Simulation summary

## tantalum [P42/mnm], interstitial B (B_i), B2H6/H2 atmosphere at 1 bar per gas, in the absence of compound formation
r²SCAN results
remark: this method missed its lab check on heats of solution; beyond the dilute limit, so only a formal value
log₁₀ solubility of B (B/host atomic ratio) at 100 °C: 11.4
log₁₀ solubility of B (B/host atomic ratio) at 400 °C: 8.4
log₁₀ solubility of B (B/host atomic ratio) at 800 °C: 7.1

## zirconium disilicide [Cmcm], interstitial B (B_i), B kicks out one Si and occupies its site, B2H6 and H2 partial pressures of 1 bar each, neglecting compound formation
r²SCAN results
remark: not checked against measurements
log₁₀ solubility of B (B/host atomic ratio) at 100 °C: -26.9
log₁₀ solubility of B (B/host atomic ratio) at 400 °C: -12.7
log₁₀ solubility of B (B/host atomic ratio) at 800 °C: -6.0